Crystal, Case, Functional, Remark, Result
"model native oxide of Mo: a-MoO3, 4.1 OH nm⁻²", "reaction butanal → C4H7O* + H* (as an enolate), 1.46 nm² slab cell, gas phase at 10 Pa", transition-state theory on r2SCAN+rVV10, this method missed its lab check on sticking probabilities; one patch of a glass that a learned potential made; with estimated vibrations, "log10 of the first-order pre-exponential factor for reaction of the adsorbed species in s⁻¹ at 250 °C 11.8; log10 k_fwd (k_fwd in s⁻¹, adsorbed reactant) at 250 °C -1.8"
"amorphous Si3N4 film surface with NH2 and NH site densities of 4.3 and 4.3 nm⁻², respectively", "reaction N-H* + HfCl4 → N-HfCl3* + HCl at a full inhibitor layer of butyltrihydroxysilane (bound by Si(nBu)(OH)3 + NH2* → SiC4H11O3* + NH3; 3.4 per nm²), 1.16 nm² slab cell, gas phase at 10 Pa", transition-state theory on r2SCAN+rVV10, not checked against measurements; an unconfirmed saddle; its edge-sharing tetrahedra may be unusually reactive; one patch of a glass that a learned potential made; the slab has a lower form; with estimated vibrations, "log10 of the first-order pre-exponential factor for reaction of the adsorbed species in s⁻¹ at 250 °C 13.1; log10 k_fwd (k_fwd in s⁻¹, adsorbed reactant) at 250 °C -8.9"
"Ru (0001), bare", "reaction Hf(NMe2)4 → Hf(NMe2)3* + NMe2* (Hf(NMe2)4 = tetrakis(dimethylamido)hafnium) at a full inhibitor layer of benzaldehyde (bound by benzaldehyde → C7H5O* + ½ H2; 2.5 per nm²), 1.57 nm² slab cell, gas phase at 10 Pa", transition-state theory on r2SCAN+rVV10, "not checked against measurements; an unconfirmed saddle; the inhibitors move aside, over an unknown barrier; with estimated vibrations", "log10 of the first-order pre-exponential factor for reaction of the adsorbed species in s⁻¹ at 250 °C 8.6; log10 k_fwd (k_fwd in s⁻¹, adsorbed reactant) at 250 °C -10.2"
amorphous SiO2 surface with an OH density of 4.1 nm⁻², "reaction O-H* + HfCp2Cl2 → O-Hf(C5H5)Cl2* + CpH (HfCp2Cl2 = dichlorobis(cyclopentadienyl)hafnium) at a full inhibitor layer of acetic acid (bound by AcOH + OH* → C2H3O2* + H2O; 3.4 per nm²), 1.45 nm² slab cell, gas phase at 10 Pa", transition-state theory on r2SCAN+rVV10, not checked against measurements; a spectator ligand has slipped on or left its metal; one patch of a glass that a learned potential made; the slab has a lower form; with estimated vibrations, "log10 of the first-order pre-exponential factor for reaction of the adsorbed species in s⁻¹ at 250 °C 10.6; log10 k_fwd (k_fwd in s⁻¹, adsorbed reactant) at 250 °C -21.5"
bare TiN(100), "reaction Ru(dmbd)(CO)3 → Ru(CO)3* + dmbd* (Ru(dmbd)(CO)3 = tricarbonyl(2,3-dimethylbutadiene)ruthenium) at a full inhibitor layer of butanethiol (bound by BuSH → C4H9S* + ½ H2; 5.6 per nm²), 1.78 nm² cell, gas at 10 Pa", transition-state theory on r2SCAN+rVV10, "not checked against measurements; from a constrained structure, not a true saddle; its electronic state is in doubt; the inhibitors move aside, over an unknown barrier; the reference layer relaxed to a lower form; with estimated vibrations", "log10 of the first-order pre-exponential factor for reaction of the adsorbed species in s⁻¹ at 250 °C 11.1; log10 k_fwd (k_fwd in s⁻¹, adsorbed reactant) at 250 °C -49.6"
"Cu (111), bare", "reaction [C4H9S]* + HfCp2Cl2 → Cl* + [C4H9S]Hf(C5H5)2Cl (HfCp2Cl2 = dichlorobis(cyclopentadienyl)hafnium) at a full inhibitor layer of butanethiol (bound by BuSH → C4H9S* + ½ H2; 6.1 per nm²), less one molecule per cell,, 1.48 nm² slab cell, gas phase at 10 Pa", transition-state theory on r2SCAN+rVV10, "not checked against measurements; an inhibitor lifts off the surface, over an unknown barrier; from a constrained structure, not a true saddle; with estimated vibrations", "log10 of the first-order pre-exponential factor for reaction of the adsorbed species in s⁻¹ at 250 °C 12.6; log10 k_fwd (k_fwd in s⁻¹, adsorbed reactant) at 250 °C -18.5"
bare Mo(110), "reaction Mo(CO)6 → Mo(CO)5* + CO* at a full inhibitor layer of butylphosphonic acid (bound by BuPO3H2 → PC4H10O3* + ½ H2; 5.9 per nm²), 1.54 nm² cell, gas at 10 Pa", transition-state theory on r2SCAN+rVV10, "not checked against measurements; a surface atom is drawn up, over an unknown barrier; from a constrained structure, not a true saddle; the inhibitors move aside, over an unknown barrier; with estimated vibrations", "log10 of the first-order pre-exponential factor for reaction of the adsorbed species in s⁻¹ at 250 °C 9.0; log10 k_fwd (k_fwd in s⁻¹, adsorbed reactant) at 250 °C -63.2"
"W (110), bare", "reaction [C5H14NSi]* + TaCl5 → Cl* + [C5H14NSi]TaCl4* at a full inhibitor layer of (dimethylamino)trimethylsilane (bound by SiMe3(NMe2) → SiC5H14N* + ½ H2; 2.0 per nm²), 1.48 nm² slab cell, gas phase at 10 Pa", transition-state theory on r2SCAN+rVV10, not checked against measurements; an unconfirmed saddle; its electronic state is in doubt; with estimated vibrations, "log10 of the first-order pre-exponential factor for reaction of the adsorbed species in s⁻¹ at 400 °C 13.2; log10 k_fwd (k_fwd in s⁻¹, adsorbed reactant) at 400 °C 7.5"
H-passivated Si(100)-2×1 with each dimer atom bonded to one H, "reaction Hf(MeCp)2Me2 → Hf(MeCp)2Me* + Me* (opening one of the surface's Si-Si bonds; Hf(MeCp)2Me2 = dimethylbis(methylcyclopentadienyl)hafnium), 1.18 nm² slab cell, gas phase at 10 Pa", transition-state theory on r2SCAN+rVV10, this method missed its lab check on sticking probabilities; a lower path may exist; a structure isn't fully relaxed; crowded by its periodic images; with estimated vibrations, "log10 of the first-order pre-exponential factor for reaction of the adsorbed species in s⁻¹ at 250 °C 11.8; log10 k_fwd (k_fwd in s⁻¹, adsorbed reactant) at 250 °C -5.9"
m-ZrO2(-111) hydroxylated with 4.5 bridging OH nm⁻², "reaction [C4H8O]H* + MoO2Cl2 → [C4H8O]MoOCl2(OH)* at a full inhibitor layer of butanal (bound by butanal + H* → C4H9O*; 3.0 per nm²), less one molecule per cell,, 1.33 nm² slab cell, gas phase at 10 Pa", transition-state theory on r2SCAN+rVV10, not checked against measurements; with estimated vibrations, "log10 of the first-order pre-exponential factor for reaction of the adsorbed species in s⁻¹ at 400 °C 13.2; log10 k_fwd (k_fwd in s⁻¹, adsorbed reactant) at 400 °C -3.8"
amorphous Al2O3 with 7.2 OH per nm², "reaction [C6H6N]* + MoOCl4 → Cl* + [C6H6N]MoOCl3 at a full inhibitor layer of aniline (bound by aniline + OH* → C6H6N* + H2O; 4.5 per nm²), 1.11 nm² cell, gas at 10 Pa", transition-state theory on r2SCAN+rVV10, "not checked against measurements; a higher saddle may lie on the way; from a constrained structure, not a true saddle; one patch of a glass that a learned potential made; the adsorbed precursor is ionized, so this holds only at about one per cell; the constraint may raise the top; the slab has a lower form; with estimated vibrations", "log10 of the first-order pre-exponential factor for reaction of the adsorbed species in s⁻¹ at 400 °C 12.0; log10 k_fwd (k_fwd in s⁻¹, adsorbed reactant) at 400 °C -13.0"
amorphous HfO2 surface with an OH density of 6.7 nm⁻², "reaction O-H* + BuCCH → O-(BuCCH·H)* (BuCCH = 1-hexyne), 1.19 nm² slab cell, gas phase at 10 Pa", transition-state theory on r2SCAN+rVV10, this method missed its lab check on sticking probabilities; a lower path may exist; one patch of a glass that a learned potential made, "log10 of the first-order pre-exponential factor for reaction of the adsorbed species in s⁻¹ at 250 °C 10.8; log10 k_fwd (k_fwd in s⁻¹, adsorbed reactant) at 250 °C -4.3"
amorphous Ta2O5 surface with an OH density of 4.7 nm⁻², "reaction [C4H9S]* + Ru(EtCp)2 → EtCp* + [C4H9S]Ru(EtCp) (Ru(EtCp)2 = bis(ethylcyclopentadienyl)ruthenium) at a full inhibitor layer of butanethiol (bound by BuSH + OH* → C4H9S* + H2O; 3.1 per nm²), less one molecule per cell,, 1.27 nm² slab cell, gas phase at 10 Pa", transition-state theory on r2SCAN+rVV10, "not checked against measurements; from a constrained structure, not a true saddle; one patch of a glass that a learned potential made; the products lie above the transition state; the slab has a lower form; with estimated vibrations", "log10 of the first-order pre-exponential factor for reaction of the adsorbed species in s⁻¹ at 250 °C 12.0; log10 k_fwd (k_fwd in s⁻¹, adsorbed reactant) at 250 °C -10.7"